## amorphous Al2O3 with 7.2×10¹⁴ OH/cm², reaction O-H* + Ru(EtCp)2 → O-Ru(EtCp)* + EtCpH (Ru(EtCp)2 = bis(ethylcyclopentadienyl)ruthenium) at a full inhibitor layer of acetylacetone (enol) (bound by Hacac + OH* → C5H7O2* + H2O; 3.6 per nm²), less one molecule per cell,, in-plane cell area 1.11 nm², pressure of the gas 10 Pa
transition-state theory on rev-vdW-DF2//r2SCAN+rVV10 results
remark: not checked against measurements; an unconfirmed saddle; one patch of a glass that a learned potential made; the slab has a lower form; with estimated vibrations
Arrhenius Ea of the reaction from the adsorbed state at 250 °C: 2.83 eV
log10 of the forward rate constant from the adsorbed state (s⁻¹) at 250 °C: -15.4
log10(k_−1/s⁻¹) for the reverse step at 250 °C: 10.7
lg of the reactive collision probability at the surface at 250 °C: -28.5

## bare TiN(100), reaction TiCl4 → TiCl3* + Cl* at a full inhibitor layer of butanethiol (bound by BuSH → C4H9S* + ½ H2; 5.6 per nm²), 1.78 nm² cell, gas at 10 Pa
transition-state theory on optB88-vdW//r2SCAN+rVV10 results
remark: not checked against measurements; from a constrained structure, not a true saddle; the inhibitors move aside, over an unknown barrier; the reference layer relaxed to a lower form; the top may be a constrained point on the way into the layer; with estimated vibrations
Arrhenius Ea of the reaction from the adsorbed state at 250 °C: 2.75 eV
log10 of the forward rate constant from the adsorbed state (s⁻¹) at 250 °C: -14.4
log10 of the gross forward rate per site in s⁻¹ at 250 °C, not corrected for the reverse reaction: -22.8

## amorphous SiO2 with 4.1 OH per nm², reaction O-[C5H13O2Si]* + Ru(EtCp)2 → O-Ru(EtCp)* + [C5H13O2Si]EtCp (Ru(EtCp)2 = bis(ethylcyclopentadienyl)ruthenium) at a full inhibitor layer of trimethoxy(propyl)silane (bound by Si(nPr)(OMe)3 + H* → SiC5H13O2* + CH4O; 2.8 per nm²), 1.45 nm² cell, gas at 10 Pa
transition-state theory on ωB97M-V//r2SCAN+rVV10 results
remark: not checked against measurements; from a constrained structure, not a true saddle; one patch of a glass that a learned potential made; the slab has a lower form; with estimated vibrations
Arrhenius Ea of the reaction from the adsorbed state at 250 °C: 5.75 eV
log10 of the forward rate constant from the adsorbed state (s⁻¹) at 250 °C: -44.3
lg of the reactive collision probability at the surface at 250 °C: -56.6

## clean Ru(0001) surface, reaction Hf(MeCp)2Me(OMe) → C14H19HfO* + H* (by C-H scission; Hf(MeCp)2Me(OMe) = methoxo(methyl)bis(methylcyclopentadienyl)hafnium) at a full inhibitor layer of pyridine (bound by pyridine → pyridine*; 2.5 per nm²), in-plane cell area 1.57 nm², pressure of the gas 10 Pa
transition-state theory on optB88-vdW//r2SCAN+rVV10 results
remark: not checked against measurements; the inhibitors move aside, over an unknown barrier; with estimated vibrations
Arrhenius Ea of the reaction from the adsorbed state at 250 °C: 1.29 eV
log10 of the forward rate constant from the adsorbed state (s⁻¹) at 250 °C: -2.0
log10(k_−1/s⁻¹) for the reverse step at 250 °C: 4.1
lg of the reactive collision probability at the surface at 250 °C: -11.8